Rb2RuI6 (Fm-3m), (111) surface, 19.1 Å film / DFT-PBEsol / largest single-site spin moment (m<sub>max</sub>): 1.270 μB
Eu<sub>2</sub>H<sub>3</sub>Br (P-3m1) / DFT-r2SCAN / largest single-site spin moment (m<sub>max</sub>): 6.568 μB